Computed values

compound & system & functional & remark & result \\
\hline
gas-phase ligand exchange between IrF$_6$ and SiCl$_4$ to form IrClF$_5$ and SiCl$_3$F & - & PW6B95-D3(BJ)//ωB97X-D3(BJ) & not checked against measurements; strong spin-orbit coupling is left out & transition-state enthalpy at 298 K (relative to the separated reactants, quartet path, step 1 of 2) 87.5 kJ/mol \\
[Ni(H$_2$PO$_4$)(H$_2$O)$_5$]⁺ in aqueous solution & octahedral, triplet, ligand bound by 1 phosphoryl O, protonated at phosphoryl O ×2; ligand, in any protonation state: phosphate & B3LYP-D4/C-PCM with no outer waters & - & highest harmonic frequency 3824 cm^-1 \\
dissociative ionization of gaseous CoH(CO)$_3$ by electron impact to give CoH(CO)$_2$ + CO⁺ + 2 e⁻ & - & CCSD(T)//ωB97X-D3(BJ) & not checked against measurements; some of this molecule's thresholds have a large triples correction & thermodynamic threshold (T = 0 K) 15.90 eV \\
polar o-phase (Pca21) Hf$_{0.5}$Zr$_{0.5}$O$_2$ (001) film with 6 layers of metal ions and vacuum on both sides & polar axis c, Hf and Zr in alternate planes, at -3% biaxial strain, bare, faces named by its polarization as cut & one-shot HSE06 on r2SCAN+rVV10 orbitals and geometries & not checked against measurements; the film left that phase as it relaxed, and what it became depends on the search; the k-mesh can miss a band edge & surface ionization energy at the positive end of the polarization 8.57 eV; ionization potential of the negatively polarized surface 8.57 eV; E$_{ea}$ (positively polarised face) 3.11 eV; electron affinity E$_{vac}$ − E$_C$ on the side with negative bound polarization charge 3.11 eV; calculated electronic band gap (counting any surface states) 5.5 eV \\
amorphous In-Ga-Zn oxide (In:Ga:Zn = 2:1:2) & O atom (neighbours Ga at 1.97 Å (which has 3 O), Zn at 2.01 Å (4 O), In at 2.15 Å (4 O), In at 2.32 Å (6 O); 2.5 Å from the defect) at an O vacancy (charge 0; the missing O was bonded to 1 In, 1 Ga and 1 Zn; nearest metals Ga at 1.5 Å, Zn at 1.6 Å, In at 2.2 Å, Zn at 3.3 Å and Zn at 3.4 Å), 1 eV broadening, energy scale calibrated to ZnO's measured peak & LAK with a full core hole on r2SCAN geometries & such values missed their lab check; a learned potential made the glass & oxygen K-edge photoabsorption onset (defined by σ reaching 0.25 Mb) 530.98 eV; absorption-weighted mean photon energy ⟨E⟩ at the O K edge from 528 to 548 eV 538.22 eV; oxygen K-edge absorption peak energy (1st of 3 peaks) 531.4 eV; absorption peak position E$_{peak}$ at the O K edge (peak 2 of 3) 534.9 eV; O K-edge absorption peak energy (3rd of 3 peaks) 537.7 eV \\
hydroxylated α-cristobalite SiO$_2$(101) (single silanols, 4.9 OH/nm²) & C atom (in C12H29HfN3; bonded to 2 H, N and C; one of 5 alike) of the adsorbed product of the step O-Hf(NEt2)3* + H → O-Hf(NEt2)2(NEtCHMe)* + H2 (earlier: Hf(NEt2)4 binds at O-H and loses NEt2 as HNEt2), adsorbed at an areal density of 0.61/nm² & HSE06 ΔSCF on r2SCAN+rVV10 geometries & not checked against measurements; the product may have lower forms & core-level C 1s binding-energy shift (relative to C bonded to 2 H, N and C in gaseous Hf(NEt2)4) 0.11 eV \\
wurtzite AlN with Y on 50% of the cation sites & stress-free, one quasi-random Al24Y24N48 cell & GGA-PBEsol & not checked against measurements & a lattice parameter 3.512 angstrom; unit-cell dimension along the c axis 5.112 angstrom \\
Si$_2$N$_2$O glass & reaction Si-O + H2 → Si-H + H-O of one molecule with one Si-O bond, a single typical 1.64 Å bond between the attacked Si (bound to 1 O, 3 N) and the leaving O (bound to 2 Si, bond angle 157°) & r2SCAN on r2SCAN+rVV10 geometries & barely checked against measurements; a learned potential made the glass; probably about 0.2 eV too low, to judge by coupled cluster on molecules & TS energy (relative to the isolated molecule and bare glass) 2.94 eV; ΔE‡ relative to the molecule's lowest minimum beside the bond 2.76 eV \\